Computed values

According to PET-OMat-S (machine-learned potential), SrCaMgH6 [P3m1] (1 + 1 superlattice) has an energy of formation of -0.43 eV/atom.